Calculated properties

| Compound | Symmetry | measured | Method | Result |
|---|---|---|---|---|
| InSeO₄H | P1̄ | - | r2SCAN+rVV10 | mass density 4.84 g/cm³; energy above the convex hull of competing phases -7 meV atom⁻¹; crystal binding energy relative to isolated atoms 4.03 eV/atom |
| Sb₁₀Se₃ | R3̄m | - | r2SCAN+rVV10 | mass density 6.31 g/cm³; energy above the convex hull of competing phases 18 meV atom⁻¹; crystal binding energy relative to isolated atoms 2.87 eV/atom; DOS at EF 0.08 per eV per atom |
| YNiSi | Pnma | - | r²SCAN | mass density 5.73 g/cm³; energy above the convex hull of competing phases 9 meV atom⁻¹; crystal binding energy relative to isolated atoms 5.31 eV/atom; DOS at EF 0.55 per eV per atom |
| FeSi-type ZrSb | - | - | r²SCAN | mass density 7.75 g/cm³; energy above the convex hull of competing phases 9 meV atom⁻¹; crystal binding energy relative to isolated atoms 4.92 eV/atom; DOS at EF 0.44 per eV per atom |
| zinc-blende Ge₀.₅Si₀.₅ | - | - | r²SCAN | mass density 3.92 g/cm³; energy above the convex hull of competing phases 14 meV atom⁻¹; crystal binding energy relative to isolated atoms 4.26 eV/atom |
| wurtzite-derived magnesium germanium nitride | - | density 4.41 g/cm³ (X-ray density, X-ray powder diffraction) | r2SCAN+rVV10 | mass density 4.44 g/cm³; energy above the convex hull of competing phases -258 meV atom⁻¹; crystal binding energy relative to isolated atoms 4.66 eV/atom |
| MgCN2 | R-3m | - | r²SCAN | mass density 2.46 g/cm³; energy above the convex hull of competing phases -317 meV atom⁻¹; crystal binding energy relative to isolated atoms 5.48 eV/atom |
| Na2HfO3 | Pnma | - | r²SCAN | mass density 5.43 g/cm³; energy above the convex hull of competing phases 168 meV atom⁻¹; crystal binding energy relative to isolated atoms 5.55 eV/atom |